DFT results

The (001) face of Cu3GeS4 [I-42m, no. 121] was studied in r2SCAN+rVV10, where its E_vac − EF equals 5.7 eV.
Within r2SCAN+rVV10, the (210) face of BaScSb2 [P2_1/c, no. 14] is found to have an E_vac − EF of 3.9 eV.
The (120) face of VMn2Co3Ge3 [Amm2, no. 38] was studied in r2SCAN, where its E_vac − EF equals 4.2 eV.
The (210) surface of WMo2Re [Fm-3m] was studied in r2SCAN, where its E_vac − EF equals 4.0 eV.
Within r2SCAN, the (100) face of Y4GaS3 [I4/mmm, no. 139] is found to have an E_vac − EF of 3.0 eV.
Within r2SCAN, the (151) surface of ScNi2B2C [Cmcm] (no spin) is found to have an E_vac − EF of 4.1 eV.
Within r2SCAN+rVV10, the (01-11) face of LaMg2Bi2 [P-3m1, no. 164] is found to have an E_vac − EF of 3.1 eV.
The (111) face of RhSi2 [Fm-3m, no. 225] was studied in r2SCAN, where its E_vac − EF equals 5.1 eV.
Within r2SCAN, the (01-12) surface of MgAl2Si2 [P-3m1] is found to have an E_vac − EF of 3.7 eV.
Within r2SCAN, the (112) face of Pd3PtHg4 [I4/mmm, no. 139] is found to have an E_vac − EF of 4.6 eV.
Within r2SCAN, the (10-11) face of ScRh2In [P6_3/mmc, no. 194] is found to have an E_vac − EF of 3.8 eV.
The (210) face of cobalt monoboride [Pnma, no. 62] (spin polarization neglected) was studied in r2SCAN, where its E_vac − EF equals 5.3 eV.
The (0001) face of Ir2Sn3 [P-3m1, no. 164] was studied in r2SCAN, where its E_vac − EF equals 4.6 eV.
Within r2SCAN, the (331) face of cubic Laves phase HfCo2 is found to have an E_vac − EF of 3.9 eV.
The (10-14) surface of SrCu2Si [R-3m] was studied in r2SCAN, where its E_vac − EF equals 3.2 eV.
The (01-15) surface of Li2InAl [R-3m] was studied in r2SCAN, where its E_vac − EF equals 3.5 eV.